Computed values

formula	symmetry	functional	result
Pb2Cu2Ca3As4	No. 164	r2SCAN+rVV10	density 6.10 g/cm³; energy above competing phases 1 meV/atom; cohesive energy 3.84 eV/atom; states at Fermi level 0.05 per eV per atom
ThSr6O8	No. 225	r2SCAN	magnetic moment 0.00 μB/atom
NiMo2C2	No. 139	r2SCAN	volume 10.9 Å³/atom
In4ZnAg15Gd4	No. 160	r2SCAN	volume 20.0 Å³/atom
RbRu3O5N	P21/m	r2SCAN+rVV10	magnetic moment 0.00 μB/atom
RaSr2SeBr4	I4/mcm	DD-RSH-CAM with spin-orbit coupling	theoretical band gap 4.70 eV
Hf3Zn4Ge2	P-62m	r2SCAN	volume 16.6 Å³/atom
Al3ZrLa2	No. 194	r2SCAN	formation energy -0.42 eV/atom
V3Na5O8	No. 1	r2SCAN	density 3.86 g/cm³; energy above competing phases 90 meV/atom; cohesive energy 4.91 eV/atom
MnRbI3	No. 74	r2SCAN	formation energy -1.15 eV/atom
TmTl3TeSe5	No. 8	r2SCAN+rVV10	formation energy -0.76 eV/atom
Hf2GeO6	No. 15	r2SCAN	density 8.95 g/cm³; energy above competing phases 35 meV/atom; cohesive energy 6.86 eV/atom